Calculations on ZrWSe3Te (P3m1) with rVV10 yield an isotropic shear modulus μ (Hill approximation) of 25.94 GPa, a Young's modulus E in the Hill approximation of 63.55 GPa, an elastic tensor component C$_{11}$ of 104.7 GPa, an elastic tensor component C$_{12}$ of 18.28 GPa, an elastic tensor component C$_{13}$ of 17.26 GPa and an elastic tensor component C$_{33}$ of 50.85 GPa.
With DFT-HSE06, we obtain for Al5N2PAs2 (R3m) an enthalpy of formation of -0.6 eV/atom.
With DFT-PBEsol, we obtain for Sr$_{2}$Ir$_{2}$Zn$_{3}$Cd (No. 6) an incompressibility of 62 GPa.
With DFT-r2SCAN, we obtain for defect zinc blende Si$_{3}$P$_{4}$ a direction-averaged hole mass m$_{h}$ (harmonic mean) of 0.314 m₀.
With TASK, we obtain for orthorhombic BaNiO₂ (Cmcm) (+3.6% shear deformation between [001] and [010]) a calculated E$_{g}$ of 0.9 eV.
Calculations on Cu$_{3}$TaSeS$_{2}$Te (No. 8) with DFT-PBEsol yield a v$_{L}$ (polycrystal) of 3.604 km s⁻¹, an isotropic aggregate V$_{S}$ of 2.110 km s⁻¹ and a θ$_{D}$ from elastic constants of 249.7 K.
Calculations on SrB$_{2}$SiO$_{6}$ (No. 148) (lattice fixed to that of CaB$_{2}$SiO$_{6}$) with vdW-DF2 yield a calculated minimum direct energy gap of 6.130 eV.
Calculations on CsCu2BiCl6 (R-3) (-3% uniaxial strain along [0001], other dimensions held) with DFT-r2SCAN yield a lowest optical-branch frequency at the BZ center (negative for an imaginary mode) of 16.02 cm⁻¹, a ⟨ε$_{∞}$⟩ of 3.361, a polarization-averaged long-wavelength refractive index of 1.833 and a birefringence Δn (n$_{e}$ − n$_{o}$) of -0.306.
Calculations on Be$_{3}$ZnSeTe$_{3}$ (No. 160) with DFT-PBEsol yield an enthalpy of formation of -0.4 eV/atom.
With DFT-HSE06, we obtain for InBPSb (No. 25) a density of states within about 0.2 eV of the Fermi energy of 0.172 states/eV per atom.
Calculations on AlB$_{2}$N$_{3}$ (No. 44) (2 GPa) with rSCAN yield a mean atomic volume of 7 A^3/atom.
Calculations on LaLu$_{3}$N$_{2}$Se$_{2}$F$_{2}$ (No. 8) (+0.5% biaxial strain parallel to (010)) with WC yield a calculated minimum direct energy gap of 1.727 eV.